We ran DFT-r2SCAN on SrAu2(SO4)4 (Fddd, #70) and found that its nearest-neighbour S–O distance is 1.44 Å, its nearest-neighbour Au–O distance is 2.00 Å and its nearest-neighbour Sr–O distance is 2.49 Å.

When holes in ZnBe2Te3 (Cc) is calculated with HSE06 + spin-orbit coupling, the max. power factor/τ (T = 300 K) is 5.5 ×10¹⁰ W/(m K² s), the max. power factor/τ (T = 600 K) is 16 ×10¹⁰ W/(m K² s) and the max. power factor/τ (T = 900 K) is 31 ×10¹⁰ W/(m K² s).

When calcium indium oxide (Pnma, #62) is calculated with DFT-HSE06, the electronic dielectric constant is 3.96, the optical refractive index is 1.99, the birefringence δ is 0.047, the normal-incidence reflectance below the band gap is 0.110 and the electronic polarizability αe is 10.4 Å³ per formula unit.

We ran r2SCAN+rVV10 on Li3(TeO3)(OH) (P2_1/m, #11) and found that its averaged Li self-IFC is 82 N/m, its averaged H self-IFC is 281 N/m, its averaged Te self-IFC is 543 N/m and its averaged O self-IFC is 254 N/m.